First-principles data

1. sapphire (Al2O3), Ca-Cu pair (Ca_Al–Cu_i), lowest-energy configuration for each charge state: DD-r2SCAN (remark: the supercell may bias an open shell's anisotropy; not checked against measurements) change in formation energy per unit tensile biaxial strain in the (001) plane for charge state +1 with the Fermi level at the valence band maximum -442 meV/%, strain sensitivity of the defect formation energy under [100] uniaxial tensile stress, signed minimum over orientations (q = +1, Fermi level at VBM) -164 meV/%, max ∂E_form/∂ε for [100] uniaxial stress, tension positive, maximum taken over orientations, charge state q = +1, εF = VBM -144 meV/%